DFT results

tetragonal Al₄GaZn₃Ca₂ [P4̄m2, no. 115] | r2SCAN | dNN(Zn–Al): 2.49 angstrom | dNN(Ga–Al): 2.60 angstrom | dNN(Ca–Zn): 3.18 angstrom
orthorhombic Sc₄C₂Se [Cmcm, no. 63] | r2SCAN | dNN(Sc–C): 2.27 angstrom | dNN(Sc–Se): 2.69 angstrom
cubic InZn₁₃ [Fm3̄c, no. 226] | r2SCAN | Zn–Zn nearest-neighbor distance: 2.54 angstrom | dNN(Zn–In): 3.52 angstrom
K2Pt(IO3)6 [R-3] | r2SCAN | dNN(I–O): 1.81 angstrom | dNN(Pt–O): 2.00 angstrom | dNN(K–O): 2.78 angstrom
monoclinic CePb₂Rb₃Se₆ [C2/m, no. 12] | r2SCAN+rVV10 | dNN(Ce–Se): 2.87 angstrom | dNN(Pb–Se): 3.02 angstrom | dNN(Rb–Se): 3.39 angstrom
tetragonal Al₂GaZnMg [I4mm, no. 107] | r2SCAN | dNN(Zn–Ga): 2.38 angstrom | dNN(Zn–Al): 2.56 angstrom | dNN(Mg–Zn): 3.03 angstrom
orthorhombic CaGeN₂ [Pna2₁, no. 33] | r2SCAN | dNN(Ge–N): 1.86 angstrom | dNN(Ca–N): 2.36 angstrom
HoAuSn [F-43m] | r2SCAN | dNN(Au–Sn): 2.88 angstrom | dNN(Ho–Au): 2.88 angstrom
orthorhombic ZnNdCsTe₃ [Cmcm, no. 63] | r2SCAN+rVV10 | dNN(Zn–Te): 2.64 angstrom | dNN(Nd–Te): 3.13 angstrom | dNN(Cs–Te): 3.80 angstrom
tetragonal MgRbBrCl₂ [P4/mmm, no. 123] | r2SCAN+rVV10 | dNN(Mg–Cl): 2.49 angstrom | dNN(Mg–Br): 2.66 angstrom | dNN(Rb–Br): 3.52 angstrom
K2CaH3F [Immm] | r2SCAN | dNN(Ca–H): 2.19 angstrom | dNN(Ca–F): 2.21 angstrom | dNN(K–H): 2.67 angstrom
trigonal RbGeVBr₆ [P312, no. 149] | r2SCAN+U+rVV10 | dNN(V–Br): 2.56 angstrom | dNN(Ge–Br): 2.77 angstrom | dNN(Rb–Br): 3.36 angstrom
triclinic C₁₆H₂₆N₂O₇ [P1, no. 1] | r2SCAN+rVV10 | dNN(H–O): 0.97 angstrom | dNN(H–N): 1.03 angstrom | dNN(C–H): 1.08 angstrom | dNN(C–O): 1.22 angstrom | dNN(C–N): 1.34 angstrom
rhombohedral CuPd [R3̄m, no. 166] | r2SCAN | dNN(Pd–Cu): 2.62 angstrom
triclinic (C₄H₁₀N₂)(C₆H₆O₂) [P1̄, no. 2] | r2SCAN+rVV10 | dNN(H–N): 1.02 angstrom | dNN(H–O): 1.03 angstrom | dNN(C–H): 1.08 angstrom | dNN(C–O): 1.35 angstrom
SrCuPuS4 [P21/m] | r2SCAN | dNN(Cu–S): 2.25 angstrom | dNN(Pu–S): 2.71 angstrom | dNN(Sr–S): 2.94 angstrom
Li2DyIO6 [R-3] | r2SCAN | dNN(I–O): 1.88 angstrom | dNN(Li–O): 1.96 angstrom | dNN(Dy–O): 2.26 angstrom
monoclinic SnIn₄Ag₂ [Cm, no. 8] | r2SCAN | dNN(Ag–In): 2.78 angstrom | Ag–Ag nearest-neighbor distance: 2.84 angstrom | dNN(Ag–Sn): 2.85 angstrom | dNN(In–Sn): 2.93 angstrom
tetragonal Ga₂Co₂Ca [P4/nmm, no. 129] | r2SCAN | dNN(Co–Ga): 2.36 angstrom | dNN(Ca–Co): 3.10 angstrom
orthorhombic Ni₂Mg₂Y₃ [Cmmm, no. 65] | r2SCAN | Ni–Ni nearest-neighbor distance: 2.36 angstrom | dNN(Y–Ni): 2.83 angstrom | dNN(Mg–Ni): 2.90 angstrom | dNN(Y–Mg): 3.34 angstrom
tetragonal Zn₃AgSr₂Si₄ [P4̄m2, no. 115] | r2SCAN | dNN(Zn–Si): 2.45 angstrom | dNN(Ag–Si): 2.58 angstrom | dNN(Sr–Si): 3.26 angstrom
MnAl6Si4O19 [P21/m] | r2SCAN+U | dNN(Si–O): 1.59 angstrom | dNN(Al–O): 1.70 angstrom | dNN(Mn–O): 1.79 angstrom
YRhSn [Pnma] | r2SCAN | dNN(Rh–Sn): 2.67 angstrom | dNN(Y–Rh): 3.06 angstrom
MnNiRhIn [F-43m] | r2SCAN | dNN(Mn–Ni): 2.67 angstrom | dNN(Mn–Rh): 2.67 angstrom | dNN(Ni–In): 2.67 angstrom
orthorhombic CaBa [Pmma, no. 51] | r2SCAN | dNN(Ba–Ca): 4.17 angstrom
orthorhombic Ta₂Bi₂PbO₉ [Cmcm, no. 63] | r2SCAN | dNN(Ta–O): 1.87 angstrom | dNN(Bi–O): 2.21 angstrom | dNN(Pb–O): 2.53 angstrom
cubic InPt₂Mg₃ [Fd3̄m, no. 227] | r2SCAN | dNN(Mg–Pt): 2.65 angstrom | dNN(Pt–In): 2.78 angstrom
monoclinic Rh₂Y₃Si₄ [C2/m, no. 12] | r2SCAN | dNN(Rh–Si): 2.36 angstrom | dNN(Y–Si): 2.88 angstrom
GaSCl [Pmn21] | r2SCAN+rVV10 | dNN(Ga–Cl): 2.13 angstrom | dNN(Ga–S): 2.31 angstrom
CaIrSn5 [P4/mmm] | r2SCAN | dNN(Ir–Sn): 2.79 angstrom | dNN(Ca–Sn): 3.30 angstrom
K2SrZn2O4 [C2/m] | r2SCAN | dNN(Zn–O): 1.88 angstrom | dNN(Sr–O): 2.51 angstrom | dNN(K–O): 2.70 angstrom
tetragonal Fe₂CaSi₂ [I4/mmm, no. 139] | r2SCAN | dNN(Fe–Si): 2.37 angstrom | dNN(Ca–Si): 3.03 angstrom